DFT results

With r2SCAN ΔSCF on r2SCAN+rVV10 geometries, we obtain for a C atom (bonded to 3 H and Si; one of 3 alike) of intact adsorbed SiMe3Cl on clean (100) surface of TiN (coverage 0.86 per nm²) (remark: not checked against measurements; at best metastable, as a reacted form is lower) an initial-state part of the C 1s shift (relative to C bonded to 3 H and Si in gaseous SiMe3Cl, after adding the adsorbate-free surface's work function) of 0.55 eV. With RPBE, we obtain for B2H6 on the bare molybdenum (110) surface (coverage 0.89 per nm², reacted: split into B2H5 (on Mo) and H (on Mo), 2 B-H bonds opened) a shortest bond from adsorbate B to surface Mo of 2.31 Å. With ωB97M-V without VV10//ωB97X-D3(BJ), we obtain for gaseous triazole (name: 1,2,4-triazole) a dipole moment of 2.87 D and a mean static electronic polarizability of 6.38 Å³. Calculations on Si dangling bond back-bonded to one Ge, one O and one Si near the interface of HfO2/SiO2 on Si0.75Ge0.25(001) pseudomorphically strained to Si (0.6 Å into the Si0.75Ge0.25 from interface 1, the upper (001) face of Si0.75Ge0.25 against SiO2, total charge 0, reaction: Si• + NH3 → Si-NH2 + H) with HISS (remark: one path at one site in one model; the bonds that change differ from those named; the released atom ends up bonded, not free; the products have a lower arrangement; not checked against measurements) yield an energy of the final state relative to the neutral dangling bond alone and NH3 in the gas of 0.31 eV. Calculations on an O atom (in CH3O2S; bonded to S, and to W of the surface; one of 2 alike) of reacted MeSO3H (split into CH3O2S (on W) and OH (on W)) on bare W(110) (coverage 0.88 per nm²) with r2SCAN+rVV10 (remark: other products may be lower) yield a bond length O-S of 1.54 Å, a bond length O-W (to the surface) of 2.15 Å and a height above the adsorbate-free surface's top heavy atom of 2.2 Å. Calculations on Al on the Zr site (Al_Zr) in t-zirconium dioxide with HSE06 (remark: the host's gap may be too narrow; not checked against measurements) yield a transition level above valence band (+1/-1) of 1.59 eV and a transition level below conduction band (+1/-1) of 4.15 eV. Calculations on S on C's site in 4H-SiC [P63mc] (on the hexagonal site of C, net spin 1 μB at charge +1 and 0 μB at charge 0) with HSE06 yield a mass-weighted displacement ΔQ between the charge states (+1/0) of 1.21 amu^½ Å and a largest displacement of an atom between the charge states (+1/0) of 0.18 Å. With r²SCAN, we obtain for a Ga atom (bonded to 4 O; 2.88 Å from the defect) at interstitial H (charge -1; as a hydroxyl; nearest metals In at 2.4 Å, In at 2.5 Å, Ga at 2.9 Å, Ga at 2.9 Å and In at 3.1 Å) in a-InGaZnO (In:Ga:Zn = 4:2:3) (remark: such values missed their lab check; a learned potential made the glass; it may ionize in a larger cell; metals trap two of the electrons, and in HSE06 such forms are almost never as stable as charge +1; includes a lasting rearrangement of the glass) a quadrupole coupling C_Q of ⁷¹Ga of 21.8 MHz and a field-gradient asymmetry η of 0.43. Calculations on the reaction SiHF3* → SiF3* + H* on Si-terminated C54-TiSi2(111) with rev-vdW-DF2 (remark: this method missed its lab check; a pose with a barely broken bond is lower; DFT didn't follow the whole path) yield an activation barrier from the adsorbed reactant of 0.22 eV. With r2SCAN+rVV10, we obtain for the etch step (*Si)2(*SiF)SiF + HF(g) → (*Si)(*SiF)SiF2 + *SiH (HF breaking the Si-Si back bond; doped with As; As in place of a subsurface Si, two bonds from the site) on fluorine-passivated Si(100)-2×1 surface with one fluorine atom on each dimer atom (1.18 nm² cell) (remark: a state is metallic, and so sensitive to the k-mesh) a Si-F distance at the transition state (a bond that the reaction forms) of 1.88 Å, a Si-H distance at the transition state (a bond that the reaction forms) of 1.95 Å, a F-H distance at the transition state (a bond that the reaction breaks) of 1.06 Å, a Si-Si distance at the transition state (a bond that the reaction breaks) of 2.78 Å and a lower bound on the transition state's imaginary frequency of 449 cm-1. With PBE0-D3(BJ), we obtain for the gas-phase reaction GaCl2(NMe2) → GaCl(NMe2) + Cl (remark: not checked against measurements) a bond dissociation enthalpy at 298 K of 418.4 kJ/mol and a reaction entropy at 298 K and 1 bar of 143 J/(mol K). With r²SCAN, we obtain for the V_Zr–H complex in zirconium disilicide (ZrSi2) [No. 63] (H next to 1 Si and 1 Zr) a Bader charge of H of -0.59 e and a Bader volume of H of 6.1 Å³. Calculations on a Ga atom (neighbours O at 1.89, 1.90 and 1.91 Å; nearest metal Zn at 2.99 Å; 1.64 Å from the defect) with the most spin in its sphere at an O vacancy (charge +1; the missing O was bonded to 1 In, 1 Ga and 2 Zn; nearest metals Ga at 1.6 Å, Zn at 1.9 Å, Zn at 2.3 Å, In at 2.7 Å and Ga at 3.5 Å) in a-InGaZnO (In:Ga:Zn = 1:3:2) with r²SCAN (remark: not checked against measurements; a learned potential made the glass; this method's Ga and In couplings were 30 to 70% too small in two measured radicals; the isotropic part lacks core polarization; this form is never the stable one in HSE06) yield an isotropic ⁶⁹Ga hyperfine coupling of 2740 MHz, a principal ⁶⁹Ga hyperfine value (smallest in size) of 2664 MHz, a principal ⁶⁹Ga hyperfine value (middle in size) of 2667 MHz and a principal ⁶⁹Ga hyperfine value (largest in size) of 2890 MHz. Calculations on zirconium carbide (ZrC) [No. 225] with r²SCAN yield a mean Bader charge of Zr of 2.00 e and a mean Bader charge of C of -2.00 e. With GGA-PBEsol, we obtain for Bi at the Σ7 (321)[-111] symmetric tilt grain boundary in fcc Al (one solute atom per 1.19 nm²) (remark: the same calculation in r2SCAN missed its lab check) a segregation energy from a substitutional site in bulk Al (negative if bound) (most stable site) of -1.06 eV. With dielectric-dependent range-separated hybrid r2SCAN, we obtain for Mg substitutional at the Mo site of freestanding single-layer 2H-MoS2 (remark: such values missed their lab check) a transition level above valence band (+1/0) of 0.47 eV, a transition level below conduction band (+1/0) of 2.29 eV, a transition level relative to the vacuum level (+1/0) of -6.19 eV, a transition level above valence band (0/-1) of 1.39 eV, a transition level below conduction band (0/-1) of 1.36 eV and a transition level relative to the vacuum level (0/-1) of -5.27 eV.